DFT results

| Formula | Symmetry | Case | Functional | Remark | Work function φ [eV] |
|---|---|---|---|---|---|
| (11-20) trigonal InAg4Au surface | #156 | 7.4 Å film | HSEsol | - | 4.26 |
| (110) cubic GaFeMn2 surface | #225 | 6.1 Å film | HSE06 | doubtful: the cells may be in different spin or electronic states, so their differences needn't come from the stated change | 4.52 |
| Ni2Ir5Fe2 | - | (001)-oriented slab, about 11 Å thick (on the ordered crystal's own axes), with Cu for the outermost Fe | PBEsol | - | 5.24 |
| (100) monoclinic Ag5Pt6 surface | #12 | 22.1 Å film | vdW-DF-C09 | - | 5.29 |